Relaxed structures from a DFT study of Cl on Se's site in free-standing monolayer WSe2 (2H) under 2% biaxial compression

They can include metastable forms and reference structures, such as a clean host or a free molecule. Learned potentials proposed many of the starting structures, and made any amorphous part.

A slab (ClSe71W36, charge -1), relaxed in r2SCAN+rVV10:
108
Lattice="19.3992 0 0 -9.6996 16.8002 0 0 0 19" pbc="T T F"
Se 3.284 1.878 7.645
Se 0.02 1.902 7.827
Se 6.457 1.868 7.836
Se 9.699 1.865 7.829
Se 12.939 1.871 7.83
Se 16.17 1.872 7.797
Se 1.606 4.625 7.832
Se 4.842 4.65 7.82
Se -1.645 4.673 7.807
Se 8.083 4.664 7.818
Se 11.31 4.666 7.826
Se 14.54 4.67 7.824
Se -3.242 7.467 7.822
Se 0 7.459 7.812
Se 3.232 7.453 7.811
Se 6.463 7.456 7.826
Se 9.696 7.464 7.826
Se 12.929 7.466 7.825
Se -4.852 10.267 7.825
Se -1.618 10.262 7.823
Se 1.618 10.262 7.822
Se 4.852 10.264 7.823
Se 8.084 10.268 7.825
Se 11.314 10.266 7.825
Se -6.467 13.063 7.817
Se -3.228 13.064 7.812
Se 0.002 13.065 7.825
Se 3.239 13.067 7.821
Se 6.472 13.07 7.822
Se 9.705 13.082 7.83
Se -8.082 15.88 7.815
Se -4.876 15.875 7.846
Se -1.619 15.866 7.818
Se 1.621 15.867 7.825
Se 4.861 15.872 7.828
Se 8.108 15.88 7.815
W 0.002 0.016 9.5
W 12.938 0.002 9.513
W 16.192 0.016 9.509
W 3.207 0.153 9.496
W 1.808 2.667 9.467
W 4.766 2.748 9.513
W 8.086 2.811 9.515
W 11.318 2.8 9.516
W 14.568 2.795 9.517
W 17.732 2.825 9.491
W -0.05 5.594 9.499
W 3.231 5.591 9.498
W 6.473 5.583 9.512
W 9.693 5.597 9.515
W 12.923 5.601 9.516
W 16.155 5.6 9.513
W -1.613 8.393 9.51
W 1.621 8.387 9.505
W 4.841 8.391 9.508
W 8.08 8.4 9.513
W 11.315 8.397 9.515
W 14.545 8.399 9.514
W -6.47 11.202 9.513
W -3.23 11.204 9.512
W 0.001 11.194 9.51
W 3.235 11.201 9.51
W 6.469 11.201 9.512
W 9.7 11.206 9.514
W -8.062 14 9.513
W -4.847 13.969 9.509
W -1.62 14.002 9.511
W 1.625 13.997 9.511
W 4.856 13.999 9.512
W 8.082 14.018 9.515
W -3.227 16.797 9.51
W -0.003 16.793 9.513
Cl -0.006 1.884 11.107
Se 1.607 4.599 11.138
Se 6.451 1.865 11.189
Se 9.697 1.863 11.201
Se 12.94 1.867 11.201
Se 16.178 1.863 11.22
Se 4.834 4.65 11.191
Se -1.633 4.668 11.202
Se 8.079 4.664 11.21
Se 11.309 4.665 11.206
Se 14.541 4.669 11.206
Se 3.227 7.445 11.196
Se -3.237 7.469 11.202
Se 0.004 7.451 11.197
Se 6.459 7.456 11.196
Se 9.695 7.465 11.203
Se 12.93 7.467 11.205
Se -4.851 10.268 11.2
Se -1.615 10.261 11.199
Se 1.618 10.257 11.195
Se 4.849 10.262 11.197
Se 8.083 10.268 11.201
Se 11.315 10.268 11.203
Se -6.462 13.065 11.206
Se -3.229 13.067 11.209
Se 0.001 13.064 11.196
Se 3.239 13.065 11.202
Se 6.468 13.068 11.205
Se 9.707 13.083 11.198
Se -8.072 15.889 11.196
Se -4.885 15.884 11.164
Se -1.623 15.865 11.204
Se 1.621 15.865 11.2
Se 4.865 15.873 11.195
Se 8.103 15.885 11.203
Se 3.259 1.858 11.355

A slab (ClSe71W36, charge -1, net moment 2 μB), relaxed in r2SCAN+rVV10:
108
Lattice="19.3992 0 0 -9.6996 16.8002 0 0 0 19" pbc="T T F"
Se 0 1.854 7.651
Se -8.086 15.855 7.727
Se 8.086 15.854 7.725
Se 3.195 1.906 7.798
Se 6.462 1.866 7.768
Se 9.7 1.869 7.782
Se 12.938 1.866 7.768
Se 16.205 1.904 7.797
Se -1.617 4.645 7.785
Se 1.618 4.646 7.785
Se 4.848 4.666 7.781
Se 8.082 4.665 7.782
Se 11.318 4.665 7.782
Se 14.552 4.666 7.781
Se -3.227 7.459 7.775
Se 0 7.455 7.772
Se 3.228 7.459 7.775
Se 6.466 7.463 7.778
Se 9.7 7.462 7.778
Se 12.934 7.463 7.778
Se -4.848 10.261 7.777
Se -1.616 10.264 7.775
Se 1.616 10.264 7.776
Se 4.849 10.261 7.777
Se 8.082 10.261 7.769
Se 11.318 10.261 7.77
Se -6.463 13.063 7.759
Se -3.233 13.069 7.771
Se 0 13.067 7.773
Se 3.233 13.069 7.771
Se 6.464 13.062 7.76
Se 9.7 13.056 7.752
Se -4.859 15.88 7.769
Se -1.617 15.871 7.775
Se 1.618 15.87 7.775
Se 4.859 15.879 7.768
W -0.003 0.028 9.363
W 3.201 0.004 9.443
W 16.199 0.002 9.442
W 8.088 13.997 9.438
W 11.311 13.996 9.438
W 6.462 0.004 9.462
W 9.7 -0.001 9.466
W 12.938 0.004 9.462
W -1.486 2.774 9.465
W 1.487 2.776 9.465
W 4.865 2.806 9.467
W 8.075 2.795 9.468
W 11.325 2.795 9.468
W 14.536 2.805 9.467
W 0.001 5.593 9.468
W 3.24 5.601 9.471
W 6.465 5.6 9.47
W 9.7 5.597 9.469
W 12.935 5.6 9.47
W 16.161 5.601 9.471
W -4.844 8.394 9.466
W -1.612 8.395 9.465
W 1.613 8.395 9.465
W 4.845 8.393 9.466
W 8.085 8.4 9.465
W 11.316 8.4 9.465
W -6.469 11.203 9.458
W -3.233 11.202 9.461
W 0 11.201 9.463
W 3.234 11.202 9.461
W 6.471 11.203 9.458
W 9.7 11.196 9.454
W -4.856 14.005 9.453
W -1.616 14.002 9.462
W 1.617 14.002 9.461
W 4.856 14.005 9.453
Se 3.193 1.881 11.124
Se 16.208 1.88 11.124
Se -4.852 10.269 11.147
Se 4.853 10.269 11.147
Se 8.085 10.271 11.149
Se 11.315 10.271 11.149
Se -6.476 13.079 11.141
Se -3.24 13.073 11.146
Se 3.241 13.073 11.146
Se 6.477 13.079 11.141
Se 9.7 13.071 11.134
Se -8.124 15.891 11.114
Se -4.877 15.878 11.136
Se 4.878 15.878 11.136
Se 8.122 15.89 11.117
Se 6.461 1.859 11.165
Se 9.7 1.866 11.154
Se 12.939 1.859 11.164
Se -1.609 4.661 11.161
Se 1.61 4.663 11.162
Se 4.849 4.664 11.16
Se 8.082 4.665 11.158
Se 11.318 4.665 11.158
Se 14.551 4.663 11.159
Se -3.226 7.465 11.16
Se 0 7.457 11.159
Se 3.227 7.466 11.16
Se 6.467 7.468 11.156
Se 9.7 7.467 11.156
Se 12.933 7.468 11.156
Se -1.617 10.268 11.151
Se 1.617 10.268 11.151
Se 0 13.069 11.151
Se -1.622 15.867 11.153
Se 1.623 15.867 11.153
Cl 0 1.956 11.349

A slab (ClSe71W36, charge -1), relaxed in HSE06:
108
Lattice="19.3288 0 0 -9.6644 16.7392 0 0 0 19" pbc="T T F"
Se 0 1.861 7.584
Se 3.181 1.895 7.829
Se 6.433 1.863 7.802
Se 9.664 1.864 7.81
Se 12.896 1.863 7.803
Se 16.147 1.895 7.829
Se -1.621 4.599 7.829
Se 1.621 4.598 7.829
Se 4.845 4.657 7.801
Se 8.056 4.651 7.811
Se 11.273 4.651 7.812
Se 14.484 4.657 7.802
Se -3.22 7.43 7.803
Se 0 7.42 7.798
Se 3.219 7.43 7.802
Se 6.445 7.441 7.811
Se 9.664 7.44 7.813
Se 12.884 7.441 7.812
Se -4.836 10.228 7.81
Se -1.612 10.223 7.807
Se 1.612 10.223 7.807
Se 4.835 10.228 7.81
Se 8.053 10.228 7.812
Se 11.275 10.228 7.812
Se -6.45 13.027 7.802
Se -3.228 13.022 7.807
Se 0 13.02 7.803
Se 3.228 13.022 7.807
Se 6.45 13.027 7.802
Se 9.665 13.005 7.801
Se -8.105 15.827 7.83
Se -4.85 15.82 7.798
Se -1.616 15.814 7.807
Se 1.616 15.814 7.807
Se 4.85 15.82 7.798
Se 8.104 15.827 7.829
W 3.209 0.007 9.484
W 6.428 0.003 9.489
W 9.664 0.003 9.49
W 12.901 0.003 9.489
W 16.12 0.008 9.483
W -0.001 0.201 9.469
W -1.438 2.691 9.468
W 1.437 2.69 9.47
W 4.846 2.819 9.492
W 8.047 2.787 9.494
W 11.282 2.787 9.494
W 14.483 2.818 9.493
W 0 5.565 9.483
W 3.254 5.578 9.492
W 6.445 5.582 9.496
W 9.664 5.58 9.498
W 12.883 5.582 9.496
W 16.076 5.578 9.493
W -4.826 8.366 9.494
W -1.605 8.356 9.489
W 1.605 8.356 9.489
W 4.826 8.366 9.494
W 8.053 8.37 9.498
W 11.275 8.37 9.498
W -6.444 11.168 9.494
W -3.223 11.159 9.49
W 0 11.159 9.488
W 3.223 11.159 9.49
W 6.443 11.168 9.494
W 9.664 11.157 9.496
W 8.072 13.923 9.493
W 11.257 13.923 9.493
W -4.842 13.962 9.489
W -1.612 13.95 9.488
W 1.612 13.95 9.488
W 4.842 13.962 9.489
Se 3.178 1.879 11.151
Se 6.431 1.858 11.181
Se 9.664 1.86 11.175
Se 12.898 1.858 11.182
Se 16.152 1.878 11.151
Se -1.604 4.603 11.151
Se 1.605 4.603 11.151
Se 8.054 4.648 11.181
Se 11.275 4.648 11.181
Se 4.841 4.655 11.189
Se 14.488 4.655 11.189
Se -3.214 7.431 11.182
Se 0 7.415 11.175
Se 3.214 7.431 11.181
Se 6.441 7.441 11.181
Se 9.664 7.44 11.183
Se 12.887 7.442 11.182
Se -4.832 10.23 11.176
Se -1.609 10.223 11.17
Se 1.609 10.223 11.17
Se 4.832 10.23 11.175
Se 8.051 10.231 11.181
Se 11.277 10.231 11.181
Se -6.447 13.031 11.182
Se -3.227 13.025 11.17
Se 0 13.02 11.172
Se 3.227 13.025 11.17
Se 6.447 13.031 11.182
Se 9.665 13.01 11.189
Se -8.092 15.838 11.15
Se -4.854 15.822 11.175
Se -1.618 15.812 11.17
Se 1.617 15.812 11.17
Se 4.854 15.822 11.175
Se 8.092 15.838 11.151
Cl 0.005 1.859 11.416

A slab (ClSe71W36, charge -1, net moment 2 μB), relaxed in HSE06:
108
Lattice="19.3288 0 0 -9.6644 16.7392 0 0 0 19" pbc="T T F"
Se 0.001 1.842 7.637
Se 6.438 1.861 7.743
Se 12.891 1.862 7.743
Se -3.214 7.429 7.75
Se 0 7.425 7.749
Se 6.441 7.434 7.749
Se 9.664 7.433 7.748
Se 12.888 7.434 7.749
Se -4.828 10.221 7.744
Se -1.609 10.224 7.747
Se 1.609 10.224 7.747
Se 4.828 10.221 7.744
Se 8.051 10.222 7.736
Se 11.278 10.222 7.736
Se -6.435 13.011 7.725
Se -3.219 13.02 7.739
Se 0 13.019 7.744
Se 3.219 13.02 7.739
Se 6.435 13.012 7.725
Se 9.665 13.009 7.714
Se -8.036 15.792 7.676
Se -4.837 15.824 7.737
Se -1.612 15.814 7.748
Se 1.612 15.814 7.748
Se 4.837 15.824 7.737
Se 8.037 15.792 7.677
Se 3.177 1.906 7.78
Se 9.664 1.863 7.756
Se 16.152 1.907 7.78
Se -1.611 4.624 7.77
Se 1.61 4.623 7.771
Se 4.831 4.648 7.756
Se 8.052 4.648 7.755
Se 11.276 4.648 7.755
Se 14.497 4.649 7.756
Se 3.214 7.428 7.75
W 9.665 16.732 9.301
W 3.196 0.004 9.408
W 6.437 0.004 9.431
W 9.665 0 9.435
W 12.892 0.005 9.43
W 16.133 0.005 9.408
W -1.474 2.764 9.45
W 4.849 2.797 9.441
W 8.046 2.785 9.439
W 11.283 2.785 9.439
W 14.479 2.798 9.44
W -0.001 5.577 9.446
W 3.232 5.578 9.444
W 6.442 5.58 9.44
W 9.664 5.577 9.438
W 12.886 5.58 9.439
W 16.096 5.579 9.444
W -4.827 8.364 9.433
W -1.607 8.365 9.436
W 1.607 8.365 9.436
W 4.827 8.364 9.433
W 8.054 8.369 9.43
W 11.275 8.369 9.43
W -6.444 11.16 9.42
W -3.222 11.161 9.427
W 0 11.16 9.43
W 3.222 11.161 9.427
W 6.444 11.16 9.42
W 9.664 11.157 9.413
W 8.056 13.949 9.393
W 11.273 13.949 9.394
W -4.836 13.954 9.416
W -1.611 13.95 9.428
W 1.611 13.95 9.428
W 4.837 13.954 9.416
W 1.476 2.761 9.451
Se 3.183 1.869 11.093
Se 6.439 1.851 11.131
Se 9.665 1.858 11.12
Se 12.89 1.852 11.132
Se 16.147 1.871 11.092
Se 4.835 4.647 11.129
Se 8.053 4.648 11.124
Se 11.275 4.649 11.124
Se 14.493 4.648 11.129
Se -1.609 4.652 11.135
Se 1.609 4.651 11.134
Se -3.217 7.44 11.125
Se 0 7.435 11.128
Se 3.217 7.44 11.125
Se 6.444 7.444 11.12
Se 9.664 7.442 11.117
Se 12.885 7.444 11.12
Se -4.835 10.233 11.109
Se -1.612 10.232 11.115
Se 1.612 10.232 11.115
Se 4.836 10.233 11.109
Se 8.056 10.237 11.106
Se 11.273 10.237 11.106
Se -6.456 13.032 11.095
Se -3.23 13.025 11.108
Se 0 13.021 11.114
Se 3.23 13.025 11.108
Se 6.456 13.032 11.095
Se 9.665 13.028 11.084
Se -8.096 15.835 11.066
Se -4.859 15.817 11.099
Se -1.617 15.808 11.115
Se 1.618 15.809 11.115
Se 4.86 15.818 11.099
Se 8.096 15.835 11.065
Cl 0.002 1.991 11.363

A slab (ClSe71W36, charge -1), relaxed in HSE06:
108
Lattice="19.3288 0 0 -9.6644 16.7392 0 0 0 19" pbc="T T F"
Se -0.002 1.875 7.523
Se -8.055 15.799 7.617
Se 8.056 15.799 7.619
Se 3.169 1.904 7.719
Se 6.425 1.868 7.696
Se 9.664 1.866 7.698
Se 12.904 1.868 7.697
Se 16.159 1.902 7.72
Se 8.053 4.649 7.701
Se 11.277 4.649 7.701
Se 4.836 4.653 7.696
Se 14.494 4.652 7.696
Se -3.213 7.428 7.693
Se 0.001 7.412 7.7
Se 3.214 7.429 7.693
Se 6.441 7.435 7.698
Se 9.665 7.434 7.694
Se 12.889 7.434 7.698
Se -4.829 10.222 7.686
Se -1.608 10.218 7.693
Se 1.609 10.218 7.693
Se 4.83 10.222 7.686
Se 8.051 10.22 7.679
Se 11.278 10.22 7.679
Se -6.438 13.013 7.661
Se -3.219 13.018 7.679
Se 0 13.018 7.684
Se 3.22 13.018 7.68
Se 6.438 13.013 7.661
Se 9.664 13.004 7.655
Se -4.836 15.821 7.666
Se -1.612 15.816 7.688
Se 1.613 15.816 7.688
Se 4.837 15.821 7.668
Se -1.607 4.583 7.766
Se 1.609 4.581 7.767
W 0.003 0.077 9.217
W 8.06 13.948 9.329
W 11.269 13.949 9.329
W -6.468 16.735 9.337
W 6.468 16.736 9.339
W 6.43 0 9.369
W 9.665 0.001 9.375
W 12.899 0 9.37
W -1.449 2.673 9.418
W 1.446 2.668 9.417
W 4.832 2.815 9.39
W 8.046 2.786 9.383
W 11.282 2.787 9.383
W 14.497 2.815 9.391
W 0 5.578 9.408
W 3.253 5.586 9.391
W 6.442 5.578 9.387
W 9.665 5.579 9.384
W 12.887 5.578 9.387
W 16.077 5.585 9.391
W -4.824 8.368 9.378
W -1.605 8.359 9.383
W 1.606 8.358 9.384
W 4.825 8.368 9.379
W 8.054 8.371 9.375
W 11.275 8.371 9.375
W -6.444 11.165 9.361
W -3.223 11.16 9.368
W 0 11.16 9.372
W 3.224 11.16 9.369
W 6.444 11.165 9.361
W 9.665 11.158 9.354
W -4.839 13.956 9.351
W -1.612 13.95 9.366
W 1.612 13.95 9.367
W 4.84 13.956 9.353
Se 3.182 1.843 11.049
Se 8.056 10.241 11.049
Se 11.273 10.241 11.049
Se -6.459 13.041 11.035
Se -3.233 13.028 11.044
Se 3.233 13.027 11.045
Se 6.46 13.04 11.036
Se 9.665 13.032 11.022
Se -4.865 15.815 11.036
Se 4.866 15.814 11.038
Se -8.117 15.86 10.989
Se 8.121 15.859 10.987
Se 16.145 1.843 11.051
Se 6.429 1.851 11.065
Se 9.664 1.857 11.063
Se 12.899 1.852 11.066
Se -1.621 4.624 11.056
Se 1.622 4.621 11.055
Se 8.054 4.647 11.07
Se 11.275 4.647 11.07
Se 4.838 4.653 11.085
Se 14.491 4.653 11.086
Se -3.219 7.443 11.076
Se 0.001 7.436 11.083
Se 3.22 7.442 11.077
Se 6.444 7.446 11.064
Se 9.665 7.445 11.063
Se 12.885 7.446 11.063
Se -4.837 10.238 11.052
Se -1.612 10.232 11.056
Se 1.613 10.232 11.056
Se 4.838 10.238 11.053
Se 0 13.023 11.053
Se -1.619 15.809 11.053
Se 1.619 15.809 11.054
Cl -0.005 2.129 11.477

A slab (ClSe71W36, charge -2, net moment 1 μB), relaxed in r2SCAN+rVV10:
108
Lattice="19.3992 0 0 -9.6996 16.8002 0 0 0 19" pbc="T T F"
Se 0 1.85 7.455
Se -6.457 13.06 7.643
Se 6.458 13.06 7.643
Se 9.7 13.053 7.63
Se -8.073 15.851 7.583
Se 8.074 15.851 7.584
Se 3.171 1.931 7.722
Se 6.459 1.868 7.663
Se 9.7 1.87 7.684
Se 12.941 1.868 7.663
Se 16.229 1.931 7.722
Se -1.621 4.604 7.743
Se 1.622 4.603 7.743
Se 4.856 4.671 7.685
Se 8.084 4.665 7.685
Se 11.316 4.665 7.685
Se 14.544 4.671 7.685
Se 0 7.43 7.685
Se -3.221 7.455 7.672
Se 3.221 7.455 7.672
Se 6.465 7.463 7.681
Se 9.7 7.461 7.678
Se 12.935 7.463 7.681
Se -4.845 10.256 7.675
Se -1.612 10.253 7.68
Se 1.613 10.253 7.68
Se 4.846 10.256 7.675
Se 8.08 10.259 7.662
Se 11.32 10.259 7.662
Se -3.229 13.065 7.664
Se 0 13.062 7.669
Se 3.23 13.065 7.664
Se -4.854 15.885 7.653
Se -1.617 15.871 7.672
Se 1.618 15.871 7.672
Se 4.855 15.885 7.653
W 0.001 0.051 9.184
W 3.2 -0.001 9.32
W 16.2 -0.001 9.32
W -6.468 11.207 9.348
W 6.469 11.208 9.348
W 9.7 11.201 9.34
W -4.855 14.008 9.339
W 4.856 14.008 9.339
W 8.089 14.002 9.31
W 11.312 14.002 9.31
W 6.459 0.005 9.356
W 12.941 0.005 9.356
W -1.383 2.693 9.397
W 1.384 2.692 9.397
W 4.882 2.817 9.372
W 8.072 2.79 9.37
W 11.328 2.79 9.37
W 14.518 2.817 9.371
W 0 5.588 9.395
W 3.268 5.616 9.379
W 6.47 5.6 9.373
W 9.7 5.597 9.372
W 12.93 5.6 9.373
W 16.132 5.616 9.379
W -4.837 8.392 9.367
W -1.611 8.384 9.374
W 1.612 8.384 9.374
W 4.838 8.392 9.367
W 8.085 8.404 9.363
W 11.315 8.404 9.363
W -3.233 11.201 9.358
W 0 11.199 9.363
W 3.234 11.201 9.358
W -1.616 14 9.356
W 1.617 14 9.356
W 0.001 16.798 9.363
Se 3.179 1.877 11.014
Se 16.221 1.877 11.014
Se -4.855 10.273 11.041
Se -1.618 10.267 11.049
Se 1.618 10.267 11.049
Se 4.856 10.273 11.041
Se 8.087 10.281 11.039
Se 11.313 10.281 11.039
Se -6.483 13.092 11.023
Se -3.245 13.076 11.038
Se 0.001 13.069 11.048
Se 3.246 13.076 11.038
Se 6.484 13.092 11.023
Se 9.7 13.085 11.008
Se -8.15 15.919 10.972
Se -4.889 15.88 11.022
Se -1.625 15.866 11.046
Se 1.626 15.866 11.046
Se 4.89 15.88 11.022
Se 8.151 15.919 10.971
Se 6.459 1.853 11.07
Se 9.7 1.863 11.052
Se 12.941 1.853 11.07
Se -1.63 4.638 11.057
Se 1.631 4.637 11.057
Se 4.859 4.665 11.068
Se 8.085 4.663 11.06
Se 11.315 4.663 11.061
Se 14.541 4.665 11.068
Se 0 7.45 11.076
Se -3.227 7.468 11.076
Se 3.228 7.468 11.076
Se 6.469 7.473 11.056
Se 9.7 7.471 11.054
Se 12.931 7.473 11.056
Cl 0 2.069 11.545

A slab (ClSe71W36, charge +1), relaxed in HSE06:
108
Lattice="19.3288 0 0 -9.6644 16.7392 0 0 0 19" pbc="T T F"
Se 0 1.862 7.803
Se 3.223 1.87 7.81
Se 6.444 1.864 7.821
Se 9.664 1.863 7.823
Se 12.885 1.864 7.821
Se 16.107 1.87 7.809
Se -1.619 4.648 7.81
Se 1.619 4.648 7.81
Se 4.834 4.652 7.822
Se 8.055 4.653 7.823
Se 11.274 4.653 7.823
Se 14.495 4.652 7.822
Se -3.224 7.44 7.821
Se 0 7.437 7.821
Se 3.224 7.44 7.821
Se 6.445 7.441 7.823
Se 9.664 7.441 7.824
Se 12.884 7.441 7.823
Se -4.833 10.23 7.822
Se -1.611 10.23 7.82
Se 1.611 10.23 7.82
Se 4.834 10.23 7.822
Se 8.054 10.229 7.822
Se 11.274 10.229 7.822
Se -6.445 13.019 7.821
Se -3.223 13.021 7.82
Se 0 13.021 7.821
Se 3.223 13.021 7.82
Se 6.445 13.019 7.82
Se 9.665 13.019 7.822
Se -8.061 15.806 7.809
Se -4.835 15.813 7.82
Se -1.612 15.812 7.821
Se 1.612 15.812 7.82
Se 4.835 15.813 7.82
Se 8.061 15.806 7.809
W 3.206 0.01 9.499
W 6.44 0.005 9.506
W 9.664 0.002 9.507
W 12.889 0.005 9.506
W 16.122 0.01 9.499
W 1.616 2.794 9.486
W 4.829 2.791 9.508
W 8.053 2.793 9.509
W 11.276 2.793 9.509
W 14.5 2.791 9.508
W 17.713 2.794 9.486
W -3.219 5.578 9.508
W 0 5.564 9.5
W 3.219 5.578 9.508
W 6.444 5.582 9.51
W 9.664 5.581 9.51
W 12.885 5.581 9.509
W -4.833 8.369 9.508
W -1.612 8.367 9.506
W 1.612 8.367 9.506
W 4.833 8.369 9.508
W 8.054 8.371 9.51
W 11.275 8.371 9.51
W -6.445 11.161 9.508
W -3.222 11.161 9.507
W 0 11.159 9.506
W 3.222 11.161 9.507
W 6.445 11.161 9.508
W 9.664 11.16 9.509
W -8.055 13.954 9.508
W -4.836 13.952 9.505
W -1.612 13.952 9.506
W 1.613 13.952 9.506
W 4.837 13.952 9.505
W 8.055 13.954 9.507
W 9.664 16.735 9.486
Cl 0 1.861 11.053
Se 3.214 1.863 11.189
Se 6.442 1.862 11.194
Se 9.665 1.861 11.194
Se 12.887 1.862 11.194
Se 16.115 1.863 11.189
Se -1.608 4.644 11.189
Se 1.608 4.644 11.189
Se 4.833 4.651 11.195
Se 8.054 4.651 11.196
Se 11.275 4.651 11.196
Se 14.496 4.651 11.194
Se -3.221 7.44 11.194
Se 0 7.431 11.187
Se 3.221 7.44 11.194
Se 6.443 7.441 11.196
Se 9.665 7.441 11.197
Se 12.886 7.441 11.196
Se -4.832 10.231 11.193
Se -1.61 10.229 11.192
Se 1.611 10.229 11.192
Se 4.832 10.231 11.193
Se 8.054 10.231 11.196
Se 11.275 10.231 11.196
Se -6.444 13.021 11.193
Se -3.223 13.022 11.192
Se 0 13.021 11.191
Se 3.224 13.022 11.192
Se 6.444 13.021 11.193
Se 9.664 13.02 11.194
Se -8.059 15.817 11.188
Se -4.841 15.816 11.187
Se -1.613 15.811 11.192
Se 1.613 15.812 11.192
Se 4.841 15.816 11.186
Se 8.059 15.817 11.188

A slab (ClSe71W36, net moment 1 μB), relaxed in HSE06:
108
Lattice="19.3288 0 0 -9.6644 16.7392 0 0 0 19" pbc="T T F"
Se 0 1.86 7.737
Se 0 7.43 7.849
Se -4.841 15.814 7.849
Se 4.84 15.814 7.849
Se 3.202 1.877 7.857
Se 6.437 1.863 7.855
Se 9.664 1.863 7.857
Se 12.892 1.863 7.855
Se 16.126 1.877 7.857
Se -1.617 4.624 7.857
Se 1.616 4.625 7.857
Se 4.836 4.652 7.852
Se 8.054 4.651 7.858
Se 11.274 4.651 7.858
Se 14.492 4.652 7.852
Se -3.222 7.433 7.855
Se 3.221 7.432 7.855
Se 6.444 7.439 7.858
Se 9.664 7.44 7.859
Se 12.884 7.439 7.858
Se -4.835 10.228 7.857
Se -1.612 10.226 7.855
Se 1.612 10.226 7.855
Se 4.834 10.228 7.857
Se 8.054 10.228 7.858
Se 11.274 10.228 7.858
Se -6.449 13.023 7.855
Se -3.225 13.02 7.855
Se 0 13.019 7.853
Se 3.225 13.02 7.855
Se 6.449 13.023 7.855
Se 9.664 13.014 7.852
Se -8.079 15.817 7.857
Se -1.613 15.812 7.855
Se 1.613 15.812 7.855
Se 8.078 15.817 7.857
W 3.21 0.006 9.532
W 6.434 0.001 9.538
W 9.664 0.002 9.54
W 12.894 0.001 9.538
W 16.118 0.006 9.532
W -0.001 0.095 9.518
W -1.528 2.742 9.518
W 1.529 2.743 9.518
W 4.832 2.804 9.542
W 8.05 2.79 9.542
W 11.279 2.79 9.542
W 14.496 2.804 9.541
W 0 5.567 9.532
W 3.233 5.573 9.542
W 6.442 5.579 9.544
W 9.664 5.58 9.545
W 12.886 5.579 9.544
W 16.094 5.573 9.541
W -4.831 8.366 9.542
W -1.608 8.361 9.538
W 1.607 8.361 9.538
W 4.83 8.366 9.542
W 8.054 8.369 9.545
W 11.274 8.369 9.545
W -6.445 11.163 9.542
W -3.223 11.158 9.54
W 0 11.158 9.538
W 3.223 11.158 9.54
W 6.444 11.163 9.542
W 9.664 11.16 9.544
W -1.612 13.95 9.538
W 1.611 13.95 9.538
W 8.066 13.942 9.542
W 11.263 13.942 9.541
W -4.838 13.956 9.538
W 4.838 13.956 9.538
Se 3.195 1.865 11.212
Se 6.435 1.859 11.227
Se 9.664 1.86 11.226
Se 12.893 1.859 11.227
Se 16.134 1.865 11.212
Se -1.603 4.624 11.212
Se 1.602 4.624 11.212
Se 8.053 4.649 11.23
Se 11.275 4.649 11.23
Se 4.834 4.651 11.234
Se 14.494 4.651 11.234
Se -3.217 7.433 11.227
Se 0 7.424 11.222
Se 3.217 7.433 11.227
Se 6.442 7.439 11.23
Se 9.664 7.44 11.231
Se 12.886 7.439 11.23
Se -4.833 10.229 11.226
Se -1.61 10.225 11.222
Se 1.61 10.225 11.222
Se 4.832 10.229 11.226
Se 8.053 10.23 11.23
Se 11.275 10.23 11.23
Se -6.446 13.026 11.227
Se -3.225 13.022 11.222
Se 0 13.019 11.223
Se 3.224 13.022 11.222
Se 6.446 13.026 11.227
Se 9.664 13.017 11.234
Se -8.072 15.829 11.212
Se -4.846 15.817 11.223
Se -1.615 15.811 11.222
Se 1.614 15.811 11.222
Se 4.845 15.817 11.222
Se 8.071 15.829 11.212
Cl 0.001 1.86 11.263
